DFT results

Calculations on a Zn atom (neighbours O at 1.94 and 1.97 Å; H at 1.64 Å; nearest metal Zn at 2.45 Å; 1.45 Å from the defect) at an O vacancy holding one H (charge 0; as H on metal; the missing O was bonded to 1 In and 2 Zn; nearest metals Zn at 1.5 Å, Zn at 2.2 Å, In at 2.3 Å, Ga at 3.0 Å and Zn at 3.4 Å) in low-density a-InGaZnO$_4$ (ρ = 5.53 g/cm³) with HSE06 on r2SCAN geometries (remark: a learned potential made the glass; it may ionize in a larger cell; this form is never the stable one in HSE06) yield a net s spin on the atom (in its PAW sphere) of 0.036 electrons, a net p spin on the atom (in its PAW sphere) of 0.061 electrons and a net d spin on the atom (in its PAW sphere) of 0.017 electrons.